Calculated properties

compound  case  theory  remark  result
hydroxylated monoclinic HfO2(-111), with 2.3 terminal OH and 2.3 bridging OH per nm²  N atom (bonded to 3 F, and to Hf of the surface) of intact adsorbed NF3, coverage 0.76 per nm²  PBEsol ΔSCF on r²SCAN+rVV10 geometries  its lab check passed, but had no case like this; at best metastable, as a reacted form is lower; less sure, as electrons probably drifted into a level that the hole pulls down  N 1s binding energy (referenced to the vacuum level of the adsorbate-free surface, calibrated to one measured line) 412.24 eV
low-cristobalite SiO$_{2}$ (101) facet terminated by single silanols at 4.9/nm²  N atom (in H3N2Ru; bonded to 2 H, N and Ru) of the adsorbed product of the step O-Ru(C5H5)* + N2H4 → O-Ru(NHNH2)* + CpH (earlier: RuCp2 binds at O-H and loses Cp as CpH), coverage 0.61 per nm²  r²SCAN ΔSCF on r²SCAN+rVV10 geometries  its lab check passed, but had no case like this; the product may have lower forms  N 1s binding energy (referenced to the vacuum level of the adsorbate-free surface, calibrated to one measured line) 407.39 eV
(0001) face of beta-Si$_{3}$N$_{4}$ bearing 6.0 OH and 6.0 NH species per square nanometre  surface N atom (bonded to 3 Si; 2.8 Å below the surface's top heavy atom; one of 12 alike)  HSE06 ΔSCF on r²SCAN+rVV10 geometries  its lab check passed, but had no case like this; the surface is metastable, as it has a lower form  N 1s core ionization energy (vacuum-level reference, calibrated using one measured peak) 403.10 eV
bare amorphous InGaZnO4  N atom (bonded to 2 C and Si, and to Ga of the surface; one of 2 alike) of intact adsorbed SiH(NMe2)3, coverage 0.86 per nm²  PBEsol ΔSCF on r²SCAN+rVV10 geometries  its lab check passed, but had no case like this; one small patch, and a learned potential made the glass; at best metastable, as a reacted form is lower; a bond of the surface opens  N 1s binding energy (referenced to the vacuum level of the adsorbate-free surface, calibrated to one measured line) 405.10 eV
hydroxylated anatase TiO$_{2}$(001) surface (4.7 terminal OH/nm²)  N atom (bonded to 2 C and Si, and to Ti of the surface) of intact adsorbed SiMe3(NMe2), coverage 0.78 per nm²  PBEsol ΔSCF on r²SCAN+rVV10 geometries  its lab check passed, but had no case like this; the real surface's full reconstruction is left out; at best metastable, as a reacted form is lower  N 1s binding energy (referenced to the vacuum level of the adsorbate-free surface, calibrated to one measured line) 404.21 eV
bare W(110)  N atom (bonded to H and 2 Si, and to W of the surface) of intact adsorbed SiMe3(NHSiMe3), coverage 0.88 per nm²  PBEsol ΔSCF on r²SCAN+rVV10 geometries  its lab check passed, but had no case like this; at best metastable, as a reacted form is lower  N 1s core-electron binding energy (CEBE) from E$_{F}$ on a scale anchored to one measured line 398.55 eV
NH$_{2}$/H-terminated AlN(10$\bar{1}$0) (one NH$_{2}$ on each top-layer Al, one H on each top-layer N)  surface N atom (bonded to H and Al, and to Hf of the adsorbate; accepting an H bond from N, donating an H bond to N; level with the adsorbate-free surface's top heavy atom) beside the adsorbed product of the step N-H* + HfCl4 → N-HfCl3* + HCl, coverage 1.08 per nm²  HSE06 ΔSCF on r²SCAN+rVV10 geometries  its lab check passed, but had no case like this; the product may have lower forms  N 1s binding energy (referenced to the vacuum level of the adsorbate-free surface, calibrated to one measured line) 400.74 eV; ΔE$_{B}$(N 1s) relative to the substrate line -0.20 eV
pristine (0001) facet of α-phase Al$_{2}$O$_{3}$  N atom (in C6H18N3Zr; bonded to 2 C and Zr, and to Al of the surface; one of 2 alike) of reacted ZrCp(NMe2)3 (split into C6H18N3Zr (on Al and O) and C5H5 (on Al)), coverage 0.73 per nm²  HSE06 ΔSCF on r²SCAN+rVV10 geometries  its lab check passed, but had no case like this; other products may be lower  N 1s binding energy (referenced to the vacuum level of the adsorbate-free surface, calibrated to one measured line) 403.83 eV